Simulation summary

r2SCAN gives interstitial Si in β-Ga2O3 in C2/m (charge +4) a d_NN(Si–O) of 1.62 Å and a distance from Si to each of its 2nd to 4th closest O neighbours of 1.66 Å. PBEsol on HSE06 geometries gives Ni(Mg) in MgO (magnesium oxide) (charge +1, spin 1/2, about D4h symmetry, nucleus: O with 5 Mg at 2.09 to 2.11 Å and 1 Ni at 2.13 Å, 2.13 Å from the atom with the most spin, mean of 2 alike) a Fermi contact hyperfine coupling a_iso of ¹⁷O of -45.6 MHz, a ¹⁷O anisotropic HFCC A_aniso (A∥ = A_iso + 2A_aniso) of -19.2 MHz, an eQV_zz/h at the ¹⁷O nucleus of -2.60 MHz and a Voronoi atomic spin population ρ of 0.116 electrons. HISS gives an N vacancy plus H close to the interface between Al2O3 and the (0001) face of GaN (4.1 Å into the GaN from interface 1, the Ga face, (0001), of GaN against Al2O3) (remark: one site in one model; the passivant doesn't stay bonded at the defect; the same calculation in HSE06 missed its lab check) an energy of the +2/0 transition level relative to the valence-band edge of GaN of 2.67 eV. r²SCAN+rVV10 gives the reaction Mg-O-H* + SiCl4 → Mg-O-SiCl3* + HCl (next cycle's ligand exchange; following O-H* + MgCp2 → O-Mg(C5H5)* + CpH and then O-Mg(C5H5)* + H2O → O-Mg(OH)* + CpH; the grafted Mg is bonded to two O and one OH of the surface) on α-cristobalite SiO2(101) with 4.9 single silanols per nm² (1.63 nm² cell) (remark: this method missed its lab check on barriers; a higher saddle may lie on the way; the starting surface has a lower form) a reaction barrier measured from an intermediate of 0.40 eV, a ΔE_TS (vs. separated reactants) of -1.08 eV, a reverse activation barrier from an intermediate of 0.21 eV and an overall activation energy (maximum energy increase from any state to any later state, including desorption) of 0.74 eV. r2SCAN predicts that an O atom (bonded to 3 In and 1 Ga at 2.02 to 2.37 Å) in amorphous In-Ga oxide (In:Ga = 3:1) (defect-free, quenched sample 6) (remark: such values missed their lab check; a learned potential made the glass) has a nuclear quadrupole coupling constant C_Q of ¹⁷O of 2.46 MHz and an asymmetry parameter of the nuclear quadrupole interaction of 0.44. transition-state theory on r²SCAN+rVV10 gives the reaction Si-C + CH3OH → Si-OCH3 + H-C of one molecule with one Si-C bond in amorphous SiBCN with 8% H (modelled as Si28B24N54C8H10) (at one 1.9 Å bond picked as typical, with the attacked Si bonded to 2 N and 2 C, and the leaving C to 2 B and 2 Si at angles of 95°, 115° and 130° to the bond) (remark: not checked against measurements; the glass is a bond-switching model; other bonds change too; this glass's gap and easiest reactions may be those of defects; the attacked bond doesn't fully break; no tunnelling or back reaction) a common logarithm of the rate per bond in s⁻¹ at sorption equilibrium with 1 bar of gas at 400 °C of -21.6 and a common logarithm of the rate per bond in s⁻¹ at sorption equilibrium with 1 bar of gas at 900 °C of -11.1. r²SCAN on PBEsol geometries predicts that Rh35Ta65 (amorphous) (melt-quenched) (remark: a learned potential made the glass) has an electronic density of states at the Fermi energy of 0.78 states/(eV atom). PBEsol ΔSCF on r²SCAN+rVV10 geometries gives an N atom (bonded to 3 C and Al) of intact adsorbed AlH3(NEtMe2) on clean Cu(111) surface (coverage 1.14 per nm²) (remark: its lab check passed, but had no case like this; at best metastable, as a reacted form is lower; the hole is probably overscreened in this small cell) a N 1s binding energy (referenced to the Fermi level, calibrated to one measured line) of 401.27 eV. r²SCAN+rVV10 gives the reaction Si-O + NH3 → Si-NH2 + H-O of one molecule with one Si-O bond in non-crystalline ZrSiO4 (at one 1.64 Å bond picked as typical, with the attacked Si bonded to 4 O, and the leaving O to 1 Si and 2 Zr at angles of 113° and 132° to the bond, with the molecule beside it, before it reacts) (remark: a learned potential made the glass; other bonds change too) a Bader atomic charge Q of the attacked silicon centre of 3.22 e, a Bader charge of the leaving oxygen of -1.52 e, a net atomic charge of the molecule's N from Bader analysis of -1.29 e and a Bader charge on the transferred H atom of 0.47 e. LAK on r²SCAN geometries predicts that an In atom (neighbours O at 2.04, 2.09, 2.11, 2.13 and 2.24 Å; nearest metal Ga at 2.90 Å; 3.34 Å from the defect) at an O vacancy with one H 3.9 Å away (charge 0; as H on metal; the missing O was bonded to 1 In and 2 Ga; the metals nearest to the vacant site are Ga at 1.8 Å, In at 1.8 Å, Ga at 2.3 Å, In at 3.3 Å and Ga at 3.5 Å) in amorphous In-Ga oxide (In:Ga = 1:5) (remark: a learned potential made the glass; this form is never the stable one in HSE06) has a s-orbital spin population in the atom's PAW sphere of -0.002 electrons, an atomic p spin population (PAW sphere) of -0.002 electrons and a local d spin magnetization in the PAW sphere of 0.000 electrons. DD-RSH-CAM predicts that Mo on Zr's site in PbZrO3 in Pbam (remark: this charge state isn't settled) has a d_NN(Mo–O) at q = +2 of 1.75 Å, a magnitude of the Mo displacement from its lattice site for defect charge +2 of 0.12 Å, a d_NN(Mo–O) at q = +1 of 1.78 Å, a magnitude of the Mo displacement from its lattice site for defect charge +1 of 0.09 Å, a d_NN(Mo–O) at q = 0 of 1.95 Å and a magnitude of the Mo displacement from its lattice site for defect charge 0 of 0.10 Å. PBEsol predicts that polar orthorhombic HfO2 (space group 29) with cation-site Er at 6.25% and compensating O vacancies on 1.56% of the O sublattice ((001) film at -2% biaxial strain, one quasi-random Hf30Er2O63 cell, uniform polarization reversal with the polar and spacer layers swapping roles) (remark: the same calculation in r2SCAN+rVV10 missed its lab check; real films switch at far lower fields) has an intrinsic coercive field for forward switching, from the steepest slope of the energy path of 13.9 MV/cm and an intrinsic coercive field for backward switching, from the steepest slope of the energy path of 11.1 MV/cm. r2SCAN gives substitutional Ti at the Al site of the Σ5 (210)[001] symmetric tilt grain boundary in CsCl-type NiAl (substituting on the most open Al site, one solute atom per 0.73 nm²) (remark: not checked against measurements) a segregation energy relative to a substitutional site in bulk NiAl (negative = favorable segregation) of -0.28 eV. r²SCAN molecular dynamics predicts that one impact of a neutral 5 eV H atom on structurally rearranged model of a-Si3N4 with F and NH species (incident along the normal, on a line that passes 1.77 Å from H 0.7 Å above the top and 1.30 Å from N at the top, slab at 0 K, depths below the host's highest atom, negative above it) (remark: one trajectory, not a mean; a learned potential made the glass) has a potential energy gain after 77.5 fs of 0.26 eV. RPBE gives a single Co adatom on Ag(111) under 1.5% of biaxial tension (remark: not checked against measurements) a lowest hopping diffusion barrier of 0.045 eV. rev-vdW-DF2 predicts that an ordered monolayer of the carboxylic acid C19H38O2 (R-COOH → RCOO* + ½ H2, R = octadecyl) on bare Re(0001) surface (4.36 molecules per nm², 2 per cell) (remark: not checked against measurements) has a monolayer formation energy per molecule from the uncoated substrate and the vapor (negative values favorable) of -2.90 eV, a ΔE_rxn per unit area (vs uncoated surface + gas, negative if exothermic) of -12.6 eV/nm² and a work function of the bare surface of 5.28 eV. r2SCAN gives a free-standing (100) nanofilm (thickness 0.69 nm) of ScAl2 in Fd-3m, no. 227 (7 atomic layers, both faces Al-terminated, 300 K, current along the more conductive in-plane <110> axis) (remark: not checked against measurements; the relaxation wasn't fully converged; magnetic here, unlike the bulk, perhaps spuriously; functionals differ widely on its moments) a width-normalised ballistic conductance for a chemical potential shift of -0.2 eV of 3.83 G₀/nm, a width-normalised ballistic conductance for a chemical potential shift of -0.1 eV of 4.27 G₀/nm, a width-normalised ballistic conductance for a chemical potential shift of +0.1 eV of 2.42 G₀/nm and a width-normalised ballistic conductance for a chemical potential shift of +0.2 eV of 2.42 G₀/nm. r²SCAN on r²SCAN+rVV10 geometries predicts that a surface F atom (bonded to Hf; accepting an H bond from N; 1.7 Å below the adsorbate-free surface's top heavy atom) beside intact adsorbed HNMe2 on amorphous HfO2 with 6.7 F per nm² (coverage 0.84 per nm²) (remark: one small patch, and a learned potential made the glass; the surface is metastable, as it has a lower form; a bond of the surface opens) has a Q_Bader of F (ground state) of -0.75 e and a net Bader charge of the core-ionized fluorine atom, core-hole charge included of 0.02 e. HSE06 on r²SCAN+rVV10 geometries gives P42/nmc ZrO2 containing 6.25 cation% La, compensating O vacancies on 1.56% and further uncompensated O vacancies on 3.12% of the O sites (stress-free, one quasi-random Zr30La2O61 cell) (remark: not checked against measurements) a HOMO energy relative to the polar Pca2_1 phase, anion-aligned of -0.47 eV and a CBO with respect to the polar Pca21 phase, aligned at the anions of 0.34 eV. RPBE//rev-vdW-DF2 gives the reaction TaNI3* → TaNI2* + I* on N-terminated ε-TaN(10-11) (remark: this method puts whole depositions too far uphill) a ΔE_rxn (species adsorbed separately) of -0.55 eV. RPBE//rev-vdW-DF2 gives AlHI* → AlH* + I* on Al/Cu-terminated θ-CuAl2(101) a transition-state energy relative to the adsorbed reactant of 0.37 eV. r²SCAN+rVV10 predicts that O(i) in Al4Sb3As in P-43m, no. 215 (an ordered alloy) (remark: the spin is unsure; a lower state may be missing) has a number of unpaired spins in charge state +1 of 1, a number of unpaired spins in charge state 0 of 0.0, a number of unpaired spins in charge state -1 of 1, a number of unpaired spins in charge state -2 of 0.0, a local magnetic moment on the O atom in charge state +1, within its PAW sphere of 0.02 μ_B and a local magnetic moment on the O atom in charge state -1, within its PAW sphere of 0.01 μ_B. r²SCAN+rVV10 gives the band of the O-H stretch of hydrogen-bonded OH bonded to Al and Hf (one mode per cell) at the reacting site after the step O-H* + HfCl4 → O-HfCl3* + HCl on AlN(10-10) fully covered with Al–OH and N–H groups (one adsorbate per top-layer Al or N) (0.9 nm² cell) (remark: not checked against measurements; the product may have lower forms) a per-cell infrared absorption intensity for light polarized normal to the surface of 0.1 km/mol. PBEsol ΔSCF on r²SCAN+rVV10 geometries gives an Al atom (bonded to 3 O and Al of the surface) of the adsorbed product of the step O-H* + (O)2AlEt* → (O)3Al* + C2H6 (earlier: AlEt3 monomer binds at O-H and loses Et as C2H6, then the grafted group loses Et as C2H6 to another O-H) on hydroxylated α-Al2O3(0001) (15.3 bridging OH/nm²) (coverage 0.73 per nm²) (remark: its lab check passed, but had no case like this; the product may have lower forms) a ΔE_B(Al 2p3/2) relative to the substrate line of -0.05 eV. optB88-vdW//rev-vdW-DF2 predicts that SiH4 on the Si-terminated tetragonal WSi2(112) surface at an initial Br coverage of 6.4 atoms/nm² (1.24 nm² cell) (remark: the same calculation in rev-vdW-DF2 missed its lab check on clean surfaces; the surface itself rearranges; the layer has a lower arrangement that the search missed) has an E_ads (negative if bound) of -0.30 eV and a change in adsorption energy relative to the clean surface (positive = weaker binding) of -0.02 eV. HSE06 on r²SCAN geometries gives a Zn atom (bonded to 4 O; 2.73 Å from the defect) at an O vacancy with one H 2.5 Å away (charge -1; as H on metal; the missing O was bonded to 1 In and 3 Zn; the metals nearest to the vacant site are In at 1.6 Å, Zn at 1.8 Å, Zn at 1.8 Å, Zn at 2.1 Å and In at 3.4 Å) in amorphous InZnO_x (In/Zn = 1/2) (remark: such values missed their lab check; a learned potential made the glass; it may ionize in a larger cell; metals trap two of the electrons, and in HSE06 such forms are almost never as stable as charge +1) a ⁶⁷Zn quadrupole coupling constant (C_Q) of 24.3 MHz. PBEsol ΔSCF on r²SCAN+rVV10 geometries predicts that a Cl atom (bonded to 2 Zn of the surface) of reacted HCl (split into Cl (on Zn) and H (on O)) on fluorinated wurtzite ZnO(10-10), with 11.9 F per nm² (coverage 0.75 per nm²) (remark: its lab check passed, but had no case like this; the surface is metastable, as it has a lower form; other products may be lower) has a Cl 2p3/2 BE (vs. E_vac of the adsorbate-free surface, one-point calibration to experiment) of 205.64 eV. r²SCAN+rVV10 gives a free-standing TiO2(100) thin film (rutile, P42/mnm, 6 cation layers) (2×2 cell, with 1 × (O replaced by 2 Cl) on each face per 54 Å² cell) (remark: not checked against measurements) an interlayer spacing between cation layers 1 and 2 (numbered from the surface, averaged over both faces) of 2.277 Å, an interlayer spacing between cation layers 2 and 3 (numbered from the surface, averaged over both faces) of 2.335 Å and an interlayer spacing between cation layers 3 and 4 (numbered from the surface, averaged over both faces) of 2.283 Å. HSE06 predicts that the (V(O) + Ta(Hf)) complex in HfZrO4 (HZO) in Pc, no. 7 (polar orthorhombic phase, Hf and Zr in alternate (001) planes, charge -2, spin 1/2, on the O site with 1 Hf and 2 Zr at a mean 2.11 Å, about C1 symmetry, nucleus: O with 2 Zr at 2.08 to 2.20 Å, 1 Hf at 2.15 Å and 1 Ta at 2.38 Å, 2.38 Å from the atom with the most spin) has a Fermi contact hyperfine coupling a_iso of ¹⁷O of -6.94 MHz, a ¹⁷O anisotropic HFCC A_aniso (A∥ = A_iso + 2A_aniso) of -2.95 MHz, an eQV_zz/h at the ¹⁷O nucleus of -1.39 MHz, a nuclear quadrupole coupling asymmetry η of 0.85, a Voronoi atomic spin population ρ of 0.038 electrons and a s-orbital spin population in the atom's PAW sphere of 0.001 electrons. r²SCAN with a full core hole predicts that an O atom (neighbours Ga at 1.80 Å (which has 4 O), Zn at 2.02 Å (4 O), Zn at 2.02 Å (5 O)) in amorphous GaZnO_x (Ga/Zn = 1/2) (defect-free, quenched sample 2, 1 eV broadening, energy scale calibrated to ZnO's measured peak) (remark: not checked against measurements; a learned potential made the glass) has a σ_peak (O K-edge absorption, 1st of 3 peaks) of 1.37 Mb, an O K-edge XANES peak height (absolute cross section, 2nd of 3 peaks) of 0.93 Mb and an oxygen K-edge X-ray absorption cross section at peak 3 of 3 of 0.44 Mb. HSE06 gives the (S(Si) + Pt(Si)) complex in Si (silicon) (in its lowest form at each charge) (remark: the spin is unsure) a (+/0) charge transition level above the VBM of 0.70 eV, a ∂(ε(+1/0) − E_VBM)/∂P of -3 meV/GPa and a rate of change with pressure of E_C − E_T for the (+1/0) level of -15 meV/GPa. r²SCAN molecular dynamics gives the oxygen recoil atom in InGaZnO4 (IGZO) (layered, Ga/Zn-ordered structure, axes b < a < c, bonded to 2 Ga and 2 Zn, 182-atom cell at 0 K, kicked along [0.54 1 0.46], 52° from pointing at a bonded neighbour, on a line that passes 1.1 Å from the In atom 4.6 Å ahead, one trajectory after a recoil of 14.3 eV) (remark: may be off, as a trajectory didn't conserve energy well) an elapsed time t at peak PE of 106.4 fs, a PKA displacement at the potential energy maximum of 4.16 Å, a shortest Ga-Ga interatomic distance in the supercell during the trajectory of 2.83 Å, a closest approach between any gallium atom and any indium atom in the cell of 3.32 Å, a closest approach between any gallium atom and any oxygen atom in the cell of 1.56 Å and a closest approach between any gallium atom and any zinc atom in the cell of 2.68 Å.